Computed values

Task: estimate the DFT-r2SCAN result for an additional titanium atom in the amorphous Si₃N₄ matrix (charge +1, mean over cells' lowest sites) (remark: this method missed its lab check; a learned potential made the glass; the guest binds to a flaw of the glass in some cells).
Answer: distance from Ti to its nearest atom 1.95 Å

Q: What does DFT-r2SCAN give for an extra Ti atom in porous organosilicate glass (SiCOH) with two methyl groups to three Si (charge +2, mean over cells' lowest sites) (remark: this method missed its lab check; the glass is a bond-switching model)?
A: The distance from Ti to its nearest atom is 2.19 Å.